Simulation summary

r2SCAN+rVV10 gives a neutral Zr vacancy (next to 6 Se) in Zr3Se2Te4 (space group P-3m1) (36-atom cell) a density of states within about 0.4 eV of the Fermi level of 0.395 states/eV per atom.

vdW-DF-cx predicts that a neutral Sb vacancy (site 3 of 5) in Sb10Se3 (space group R-3m) (52-atom cell) has a density of states within about 0.4 eV of the Fermi level of 0.233 states/eV per atom.

r2SCAN-L gives MgLa2Zn4Si3 (space group No. 115) a density of states within about 0.4 eV of the Fermi level of 0.321 states/eV per atom.

PBEsol gives the (010) surface of CoFe2Se4 (space group C2/m) (3.5 Å film) (remark: doubtful) a density of states within about 0.2 eV of the Fermi level of 0.598 states/eV per atom, a spin polarisation near the Fermi level of 20.27 % and a largest spin moment on one atom of 1.684 μB.